Calculated properties

O-precovered Ru(0001) (0.25 ML, hcp sites, 2×2), surface Ru atom (bonded to 9 Ru, and to C and Al of the adsorbate; 1.1 Å below the adsorbate-free surface's top heavy atom) beside reacted AlMe3 (split into C2H6Al (on O and Ru) and CH3 (on Ru)), 0.99 nm⁻² coverage by r2SCAN ΔSCF on r2SCAN+rVV10 geometries (remark: its lab check passed, but had no case like this; other products may be lower) -> Ru 3d5/2 BE (vs. E$_{F}$, one-point calibration to experiment) 279.67 eV, Ru 3d5/2 relative binding energy (substrate line set to zero) -0.32 eV, initial-state part of BE(Ru 3d5/2) − BE(substrate Ru 3d5/2) -0.29 eV, Ru 3d5/2 core-level shift from the substrate line (final-state part only) -0.03 eV